Computed values

Calculations on the point defect $\mathrm{Mo_{Nb}}^{×}$ (site 1 of 2) in Nb$_2$MoVS$_8$ (space group #25) (simulation box of 24 atoms) with rVV10 yield an electronic density of states near the Fermi level (within about 0.4 eV) of 0.393 states/eV per atom, a spin polarisation near the Fermi level of -19.30 %, a net spin magnetisation per cell of 3.489 μB and a largest atomic spin magnetic moment of 1.018 μB.
Calculations on ordered BaVNiAs$_{1.5}$P$_{0.5}$ (space group #5) with SOGGA yield an electronic density of states near the Fermi level (within about 0.4 eV) of 0.569 states/eV per atom, a spin polarisation near the Fermi level of 38.24 % and a largest atomic spin magnetic moment of 1.108 μB.
With PBEsol, we obtain for the point defect $\mathrm{Mg_{Ti}}$ in ZrTi$_2$Ni$_9$ (space group #12) (1 in every 6 substituted) an electronic density of states near the Fermi level (within about 0.4 eV) of 0.747 states/eV per atom.
With PBEsol, we obtain for the point defect $\mathrm{V_{Al}}^{×}$ (6-fold site) in La$_3$NiAl$_5$ (space group #157) (simulation box of 27 atoms) an electronic density of states near the Fermi level (within about 0.4 eV) of 0.693 states/eV per atom.
Calculations on the point defect $\mathrm{Ga_{Cu}}$ (site 2 of 3) in eta2-AlCu (doped with 20% gallium) with PBEsol yield an electronic density of states near the Fermi level (within about 0.4 eV) of 0.295 states/eV per atom.
Calculations on the point defect $\mathrm{Hf_{Mo}}^{×}$ in Hf$_5$MoN$_6$ (space group #187) (simulation box of 48 atoms) with HSE06 yield an electronic density of states near the Fermi level (within about 0.4 eV) of 0.244 states/eV per atom.
With TASK, we obtain for the point defect $\mathrm{Ce_{V}}$ in L12 VRh$_3$ (1 in every 8 substituted) an electronic density of states near the Fermi level (within about 0.4 eV) of 0.695 states/eV per atom.
With PBEsol, we obtain for a neutral Mg vacancy (next to 1 Ga, 10 Mg and 1 Sn) in Mg14GaSn (space group P-6m2) (32-atom cell) an electronic density of states near the Fermi level (within about 0.4 eV) of 0.428 states/eV per atom.
With rev-vdW-DF2, we obtain for the point defect $\mathrm{Zr_{Ir}}$ in IrGe$_4$ (space group #152) (1 in every 6 substituted) an electronic density of states near the Fermi level (within about 0.4 eV) of 0.331 states/eV per atom.
Calculations on Mg$_2$MnRh$_3$ (space group #123) with r²SCAN yield an electronic density of states near the Fermi level (within about 0.4 eV) of 0.665 states/eV per atom and a largest atomic spin magnetic moment of 3.903 μB.
With HSE06, we obtain for the point defect $\mathrm{Ta_{Zr}}$ (next to 3 Bi, 3 Ga and 2 Zr) in Zr$_{10}$Ga$_3$Bi$_3$ (space group #189) (doped with 10% tantalum) an electronic density of states near the Fermi level (within about 0.4 eV) of 0.438 states/eV per atom.
With WC, we obtain for the point defect $\mathrm{Hf_{Ta}}$ in ordered Ta$_{0.5}$Nb$_{0.5}$W$_3$ (space group #123) (1 in every 4 substituted) an electronic density of states near the Fermi level (within about 0.4 eV) of 0.438 states/eV per atom.